Calculated properties

Within EAM (force field), FeNi7 in P-6m2 is found to have a cell volume per atom of 11.1 Å^3/atom.
Within MACE-MPA-0 (machine-learned potential), In4AlP3Bi2 in I-4m2 is found to have an arithmetic mean of the Voigt and Reuss shear moduli of 20.54 GPa, a VRH Young's modulus of 54.82 GPa, an elastic constant C11 of 82.66 GPa, an elastic constant C12 of 33.86 GPa, an elastic constant C13 of 46.88 GPa and an elastic constant C33 of 77.54 GPa.
Ga4N3P in Cm was studied in DFT (PBEsol), where its formation energy per atom equals -0.35 eV per atom.
Within SevenNet-0 (machine-learned potential), BiCuTe2 in I-42d (remark: without LO-TO splitting) is found to have a top zone-centre optical mode of 161 cm^-1.